First-principles data

formula & case & functional & remark & initial-state chemical shift of the Zn 1s binding energy from its mean in the defect-free film [eV] & initial-state zinc 1s core-electron binding energy minus that of the same atom without the defect [eV] \\
\hline
gallium zinc oxide (amorphous, 1 Ga per 1 Zn) & Zn atom (bonded to 4 O; 3.80 Å from the defect) at an O vacancy holding two H (charge +2; as one H on metal and a hydroxyl; the missing O was bonded to 2 Ga and 1 Zn; nearest metals Zn at 1.7 Å, Ga at 1.8 Å, Ga at 3.0 Å, Ga at 3.1 Å and Ga at 3.6 Å) & r2SCAN & not checked against measurements; a learned potential made the glass; includes a lasting rearrangement of the glass; without the cell's charged background, about 0.2 eV higher per unit of positive charge; with the core hole its sign may differ & -0.36 & 0.00 \\